DFT results

| Compound | Space group | Case | Method | Remark | Near-Fermi-level density of states (DOS, window half-width ≈ 0.2 eV) [states/eV per atom] |
|---|---|---|---|---|---|
| V9Ir | C2/m | (010) surface, 6.3 Å film | DFT-HSE06 | - | 0.889 |
| Ti₅MoCu₂ (100) | I4/mmm | t_film = 11.1 Å | DFT-HSE06 | - | 0.990 |
| Sc₅AsTe₅ (100) | C2/m | t_film = 6.0 Å | DFT-HSE06 | - | 0.349 |
| SrCa₃Zn₂ (101) | P4/mmm | t_film = 14.3 Å | DFT-r2SCAN | doubtful | 0.962 |
| La₈AgGa₂ (100) | C2/m | t_film = 18.1 Å | vdW-DF2 | - | 1.315 |
| Nb₃SiN | Cmcm | - | MGGAC | - | 0.396 |
| HfAuAg | - | film with its surfaces parallel to the (110) planes, t ≈ 8 Å, outermost Ag atoms replaced with Cu | DFT (LDA) | - | 0.655 |
| Ta₅Ru₆Pt (010) | Immm | t_film = 10.2 Å | HSE12s | - | 0.361 |